Computed values

We ran r2SCAN with the coupling to phonons on BaRu$_2$P$_2$ in I4/mmm and found that its γ (r2SCAN) is 4.79 mJ/(mol K²).

When LiCu$_2$P$_2$ in I4/mmm is calculated with r2SCAN with the coupling to phonons, the γ (r2SCAN) is 2.65 mJ/(mol K²).

When CaPdH$_2$ in P4/mmm is calculated with r2SCAN with the coupling to phonons, the γ (r2SCAN) is 3.23 mJ/(mol K²).

When CaIrSi$_2$ in Cmcm is calculated with r2SCAN with the coupling to phonons, the γ (r2SCAN) is 6.37 mJ/(mol K²).